DFT (r2SCAN) predicts that ReHf₂B₆ [P6/mmm, No. 191] has a density of 11.93 g/cm³, an energy above competing phases of 216 meV/atom, a cohesive energy of 7.03 eV/atom and a states at Fermi level of 0.29 per eV per atom.
r2SCAN+U+rVV10 gives NaFeCl4 [P212121] a density of 2.44 g/cm³ and an energy above competing phases of 12 meV/atom.